DFT results

| Crystal | System | Functional | Remark | ²⁷Al isotropic hyperfine coupling constant [MHz] | ²⁷Al anisotropic hyperfine constant b (A∥ = a + 2b) [MHz] |
|---|---|---|---|---|---|
| aluminium nitride | nearest-neighbor B<sub>Al</sub>–H<sub>i</sub> pair, charge 0, spin 1/2, about Cs symmetry, nucleus: Al with 4 N at 1.87 to 1.93 Å, 3.1 Å from the atom with the most spin, mean of 2 alike | HSE06 hybrid DFT | this charge is never the stable one; the isotropic part lacks core polarization | 13.6 | 1.11 |